crystal; space group; case; theory; Pt-Al bond length (most elongated bond of this type) under a tensile strain of 0% [Å]; Pt-Al bond length (most elongated bond of this type) under a tensile strain of 1% [Å]; Pt-Al bond length (most elongated bond of this type) under a tensile strain of 2.5% [Å]; Pt-Al bond length (most elongated bond of this type) under a tensile strain of 5% [Å]; Pt-Al bond length (most elongated bond of this type) under a tensile strain of 7.5% [Å]; Pt-Al bond length (most elongated bond of this type) under a tensile strain of 10% [Å]
PtAl2; Fm-3m; C1 (fluorite) structure, hydrostatic pressure held at 4 GPa, pulled along [111] with the remaining stresses relaxed to that hydrostatic state, stress and strain zeroed after pressurization; r2SCAN; 2.532; 2.543; 2.561; 2.594; 2.629; 2.665